First-principles data

| compound | system | functional | remark | NQCC C_Q for ¹⁷O [MHz] | EFG tensor asymmetry |
|---|---|---|---|---|---|
| a-InGaZnO4 cooled at a rate of 3 × 10¹² K/s | O atom (bonded to 2 In and 1 Ga; to 2 In and 2 Ga without the defect; 2.38 Å from the defect) at an O vacancy (charge +2; the missing O was bonded to 2 In, 1 Ga and 1 Zn; nearest metals Zn at 2.0 Å, In at 2.4 Å, Ga at 2.6 Å, In at 2.8 Å and Zn at 3.2 Å) | r²SCAN | such values missed their lab check; a learned potential made the glass; the sign means little, as η is near 1 | 3.86 | 0.97 |